Computed values

[r²SCAN+rVV10] clean (101̄0) surface of AlN, surface Al atom (bonded to 3 N, and to C of the adsorbate; 0.1 Å above the adsorbate-free surface's top heavy atom) beside reacted CF2 (split into CF (on Al and N) and F (on Al)), coverage 1.08 per nm² (remark: other products may be lower): shortest bond length Al-N = 1.85 Å, longest bond length Al-N = 1.95 Å, bond length Al-C (to the adsorbate) = 2.02 Å